DFT results

Formula & Space group & System & Functional & Remark & Result \\
\hline
tetragonal Ca$_{2}$CoPt$_{3}$Si$_{4}$ & P-4m2 & neutral silicon vacancy (V$_{\mathrm{Si}}$) (site 1 of 3), 30 atoms per supercell & r2SCAN & doubtful & net spin magnetic moment per cell 2.614 μ_B \\
monoclinic AlBaLaS$_{4}$ & P2$_{1}$/m & tin at the aluminum position (Sn$_{\mathrm{Al}}$), 1-in-4 replacement & MS1 & - & net spin magnetic moment per cell 0.999 μ_B; largest local spin magnetic moment μ$_{spin}$ 0.208 μ_B \\
2H-CuO₂Y & P6₃/mmc & Mn on the Y site, 1 of 8 replaced & r2SCAN & - & net spin magnetic moment per cell 4 μ_B; largest local spin magnetic moment μ$_{spin}$ 3.942 μ_B \\
Li9NS3 & Pm-3m & Cd substituting for Li (8-fold site), 1 in 36 & r2SCAN+rVV10 & - & net spin magnetic moment per cell 1 μ_B; largest local spin magnetic moment μ$_{spin}$ 0.103 μ_B \\
orthorhombic FeCl$_{4}$ (iron tetrachloride) & Cmmm & neutral iron self-interstitial (Fe$_{\mathrm{i}}$), 30 atoms per supercell & optB88-vdW & doubtful: the moment doesn't fit the electron count, so bands are partly filled on this k-mesh & net spin magnetic moment per cell 4.756 μ_B; largest local spin magnetic moment μ$_{spin}$ 3.768 μ_B \\
CaFeSbO5 & C2/c & Ni substituting for Fe, 1 in 4 & optB88-vdW & - & net spin magnetic moment per cell 2 μ_B; largest local spin magnetic moment μ$_{spin}$ 3.855 μ_B \\
monoclinic ZnS (zinc sulfide) & Cm & silicon at the sulfur position (Si$_{\mathrm{S}}$) (site 4 of 5), 1-in-20 replacement & LDA & doubtful & net spin magnetic moment per cell 0.222 μ_B; largest local spin magnetic moment μ$_{spin}$ 0.106 μ_B \\
Fr2NaRhF6 & Fm-3m & Cd substituting for Na, 1 in 4 & r2SCAN+rVV10 & - & net spin magnetic moment per cell 1 μ_B; largest local spin magnetic moment μ$_{spin}$ 0.245 μ_B \\